Simulation summary

PBEsol on r2SCAN+rVV10 geometries run on rock-salt MgO with 2 Be for Mg in 16 formula units, one quasi-random cell, (001) film at -1% biaxial strain, space group P1, pseudocubic axes a ≤ b (remark: not checked against measurements) finished: avg. Be Born effective charge (BEC, aa component) = 1.96 e, average Z*bb(Be) = 2.02 e, mean Born effective charge Z*cc of Be = 1.93 e, avg. Mg Born effective charge (BEC, aa component) = 1.96 e, average Z*bb(Mg) = 1.96 e, mean Born effective charge Z*cc of Mg = 1.97 e